Computed values

| formula | system | method | remark | change in the ferromagnetic slab's spin moment on coating [μB per molecule] |
|---|---|---|---|---|
| bare Co(0001) | ordered monolayer of the carboxylic acid C7H6O2 (R-COOH → RCOO* + ½ H2, R = phenyl), 4.76 molecules per nm², 2 per cell | rev-vdW-DF2 | not checked against measurements; uncertain by about 0.2 μB | 0.0 |